| crystal | space group | system | functional | remark | result |
|---|---|---|---|---|---|
| CoSi | P213 | B20 structure, in tension along [100], other stresses relaxed | r2SCAN | - | true tensile stress (at 30% tensile strain) 18.9 GPa |
| hafnium (Hf) | P63/mmc, #194 | under uniaxial tension along [10-10], all other stress components relaxed | PBEsol | - | true tensile stress (at 1% tensile strain) 1.49 GPa; true tensile stress (at 2.5% tensile strain) 3.54 GPa; true tensile stress (at 5% tensile strain) 6.46 GPa |
| Mo | Im-3m | ordered alloy with Pt on 1 of 16 Mo sites, neutral Mo15Pt cell of symmetry Pm-3m, in tension along [100], other stresses relaxed | RPBE | - | true tensile stress (at 1% tensile strain) 2.83 GPa; true tensile stress (at 2.5% tensile strain) 6.72 GPa; true tensile stress (at 5% tensile strain) 12.3 GPa; true tensile stress (at 7.5% tensile strain) 16.4 GPa; true tensile stress (at 10% tensile strain) 18.8 GPa; true tensile stress (at 11.2% tensile strain) 19.1 GPa |
| Pd2Al3 | P-3m1, #164 | D5_13, tensile loading in the [2-1-10] direction under uniaxial stress | r2SCAN | - | true tensile stress (at 1% tensile strain) 1.88 GPa; true tensile stress (at 2.5% tensile strain) 4.58 GPa; true tensile stress (at 5% tensile strain) 8.72 GPa; true tensile stress (at 7.5% tensile strain) 12.4 GPa; true tensile stress (at 10% tensile strain) 15.6 GPa; true tensile stress (at 12.5% tensile strain) 18.0 GPa |
| antimony(III) telluride (Sb2Te3) | R-3m, #166 | tetradymite structure, stretched along [2-1-10] under uniaxial stress | r2SCAN+rVV10 | - | true tensile stress (at 1% tensile strain) 0.57 GPa; true tensile stress (at 2.5% tensile strain) 1.34 GPa; true tensile stress (at 5% tensile strain) 2.51 GPa |
| Ru | P63/mmc | ordered alloy with Mo on 1 of 16 Ru sites, neutral Ru15Mo cell of symmetry P-6m2, in tension along [0001], other stresses relaxed | RPBE | - | true tensile stress (at 11.2% tensile strain) 39.2 GPa; true tensile stress (at 12.5% tensile strain) 38.5 GPa; true tensile stress (at 15% tensile strain) 35.6 GPa |
| magnesium fluoride (MgF2) | P42/mnm, #136 | rutile structure, uniaxial tensile stress along [100] | RPBE | - | true tensile stress (at 1% tensile strain) 0.75 GPa; true tensile stress (at 2.5% tensile strain) 1.88 GPa; true tensile stress (at 5% tensile strain) 3.75 GPa; true tensile stress (at 7.5% tensile strain) 5.50 GPa; true tensile stress (at 10% tensile strain) 7.16 GPa; true tensile stress (at 12.5% tensile strain) 8.58 GPa |
| Rh2Si | Pnma, #62 | Co2Si structure with b < a < c, under uniaxial tensile stress in the [010] direction | RPBE | - | true tensile stress (at 1% tensile strain) 1.94 GPa; true tensile stress (at 2.5% tensile strain) 4.70 GPa; true tensile stress (at 5% tensile strain) 8.84 GPa; true tensile stress (at 7.5% tensile strain) 12.0 GPa; true tensile stress (at 10% tensile strain) 14.4 GPa |
| InP | F-43m | ordered alloy with Be on 1 of 8 In sites, neutral In7BeP8 cell of symmetry F-43m, in tension along [111], other stresses relaxed | r2SCAN | - | true tensile stress (at 20.6% tensile strain) 10.8 GPa; true tensile stress (at 21.2% tensile strain) 10.3 GPa; true tensile stress (at 22.5% tensile strain) 8.77 GPa |
| cobalt (Co) | P63/mmc, #194 | uniaxial tension along [0001] superimposed on a constant hydrostatic pressure of 8 GPa, other stress components relaxed, stress and strain relative to the hydrostatic state | RPBE | past the first instability in PBEsol | true tensile stress (at 12.5% tensile strain) 31.7 GPa; true tensile stress (at 15% tensile strain) 34.7 GPa; true tensile stress (at 17.5% tensile strain) 37.0 GPa; true tensile stress (at 20% tensile strain) 38.4 GPa; true tensile stress (at 22.5% tensile strain) 39.3 GPa; true tensile stress (at 25% tensile strain) 39.8 GPa |
| aluminum arsenide (AlAs) | F-43m, #216 | uniaxial tension along [111] superimposed on a constant hydrostatic pressure of 4 GPa, other stress components relaxed, stress and strain relative to the hydrostatic state | r2SCAN | - | true tensile stress (at 15% tensile strain) 18.4 GPa; true tensile stress (at 17.5% tensile strain) 19.6 GPa; true tensile stress (at 20% tensile strain) 19.9 GPa; true tensile stress (at 22.5% tensile strain) 19.4 GPa |